Computed values

calcite-type magnesium carbonate / r²SCAN+rVV10 / shear modulus 74 GPa / Young's modulus 185 GPa; vs experiment: shear modulus 68 GPa (magnesite, single crystal, 298 K, isotropic average), Young's modulus 169.7 GPa (magnesite)
Hg2WO4 [C2/c] / r²SCAN+U / shear modulus 20 GPa / Young's modulus 53 GPa
AgZn2AlTe4 [I-4] / DFT-r2SCAN / shear modulus 21 GPa / Young's modulus 55.1 GPa
YIrGe [Pnma] / DFT-r2SCAN / shear modulus 72 GPa / Young's modulus 185 GPa
PmCu [Cmcm] / DFT-r2SCAN / shear modulus 13.8 GPa / Young's modulus 39 GPa
FeCo$_{3}$Ge [Cmcm] / DFT-r2SCAN / shear modulus 97 GPa / Young's modulus 249 GPa
Tl$_{3}$SiTe$_{3}$ [P-1] / r²SCAN+rVV10 / shear modulus 8 GPa / Young's modulus 21 GPa
Sc4Pt7Ge6 [Im-3m] / DFT-r2SCAN / shear modulus 56 GPa / Young's modulus 151 GPa
NaSr$_{3}$RuO$_{6}$ [R-3c] / DFT-r2SCAN / shear modulus 60 GPa / Young's modulus 152 GPa
CdIn$_{4}$Sb$_{4}$S [Imm2] / DFT-r2SCAN / shear modulus 21 GPa / Young's modulus 55 GPa
ZrTi$_{2}$C$_{3}$ [P-3m1] / DFT-r2SCAN / shear modulus 179 GPa / Young's modulus 432 GPa
scheelite-type strontium chromate(VI) / r²SCAN+U / shear modulus 32 GPa / Young's modulus 85 GPa
CaMgF$_{4}$ [C2/c] / DFT-r2SCAN / shear modulus 43 GPa / Young's modulus 111 GPa
Li4Fe3GaO8 [R-3m] / DFT-r2SCAN / shear modulus 79 GPa / Young's modulus 197 GPa
Fe$_{5}$Co$_{6}$Si [Immm] / DFT-r2SCAN / shear modulus 120 GPa / Young's modulus 300 GPa
YFe$_{8}$Al$_{4}$ [I4/mmm] / DFT-r2SCAN / shear modulus 64 GPa / Young's modulus 164 GPa
Zr2PbC [P63/mmc] / DFT-PBEsol / shear modulus 77 GPa / Young's modulus 193 GPa
NdCr$_{4}$Al$_{8}$ [I4/mmm] / DFT-r2SCAN / shear modulus 84 GPa / Young's modulus 196 GPa
NaSbP$_{2}$S$_{6}$ [P2$_{1}$] / DFT-r2SCAN / shear modulus 10 GPa / Young's modulus 24 GPa
Mn$_{8}$Al [Fmmm] / DFT-r2SCAN / shear modulus 59 GPa / Young's modulus 143 GPa
RbPrMn4P4 [P4/mmm] / DFT-r2SCAN / shear modulus 29 GPa / Young's modulus 72 GPa
palladium(II) metaarsenate (PdAs$_{2}$O$_{6}$) [P-31m] / DFT-r2SCAN / shear modulus 86 GPa / Young's modulus 220 GPa
AlB2-type YB2 [P6/mmm] / DFT-PBEsol / shear modulus 161 GPa / Young's modulus 368 GPa
PrCo2B2 [I4/mmm] / DFT-r2SCAN / shear modulus 96 GPa / Young's modulus 237 GPa